We ran r²SCAN with a full core hole on an O atom (neighbours Ga at 1.85 Å (which has 4 O), Zn at 1.92 Å (4 O), In at 2.14 Å (5 O), Zn at 2.42 Å (3 O); 2.54 Å from the defect) at an O vacancy (charge 0; the missing O was bonded to 1 Ga and 2 Zn; nearest metals Zn at 1.7 Å, Ga at 1.9 Å, Zn at 2.5 Å, Zn at 3.3 Å and Ga at 3.8 Å) in low-density non-crystalline InGaZnO4 (mass density 5.53 g/cm³) (1 eV line broadening, absolute energy scale set by the measured peak of ZnO) (remark: such values missed their lab check; a learned potential made the glass; it may ionize in a larger cell) and found that its O K-edge absorption onset at a cross section of 0.25 Mb is 532.24 eV, its absorption-weighted mean photon energy ⟨E⟩ at the O K edge from 528 to 548 eV is 538.43 eV, its O K-edge XANES peak energy (peak 1 of 4) is 534.1 eV, its O K-edge NEXAFS peak energy (2nd peak out of 4) is 535.3 eV, its photon energy at the 3rd of 4 O K-edge absorption maxima is 539.1 eV and its O K-edge XAS peak position (4th of 4 peaks) is 543.6 eV.